## Fe2Co4PdPt8Al (P4/mmm), (114) surface plane
r²SCAN results
E_surf: 1.79 J/m²

## RuRh (P-3m1)
r²SCAN results
shear modulus of elasticity: 142 GPa
Young's modulus (Y): 370 GPa

## BeSiN2 (Pca21)
HSE results
calculated band gap: 6.77 eV

## Mg7Zn5O12 (P4/mmm)
HISS results
calculated bandgap energy Eg from HISS: 4.79 eV
calculated HISS minimum direct gap minus fundamental gap: 1.26 eV

## Sc8WN10 (C2/m), (151) surface
r²SCAN results
E_surf: 1.16 J/m²

## LaNiIrGa2 (P4/nmm)
r²SCAN results
volume per atom: 18.2 Å³/atom

## skutterudite FeAs3
r²SCAN results
net magnetic moment μ: 0.00 μB/atom

## ordered In2Se2.5S0.5 (I-4m2)
r²SCAN results
volume per atom: 27.4 Å³/atom

## ordered CsTe0.5Se1.5 (P-3)
r2SCAN+rVV10 results
volume per atom: 44.3 Å³/atom

## CuInZrSe2S (P-3m1)
r2SCAN+rVV10 results
formation energy: -0.88 eV per atom

## YBi3O6 (R3)
r²SCAN results
density: 7.90 g/cc
ΔE vs. competing phases: 40 meV atom⁻¹
cohesive energy per atom: 4.71 eV per atom

## ThCu4Al8 (I4/mmm)
r²SCAN results
volume per atom: 15.4 Å³/atom

## α-InCl (P213), (110) surface
r2SCAN+rVV10 results
ionisation energy: 5.21 eV

## La2ZnO4 (P42/ncm)
r²SCAN results
volume per atom: 14.1 Å³/atom

## Mn3PdGe4 (R3)
r²SCAN results
formation energy: -0.11 eV per atom

## NiMn2TiO6 (R-3)
r2SCAN+U results
shear modulus of elasticity: 80 GPa
Young's modulus (Y): 211 GPa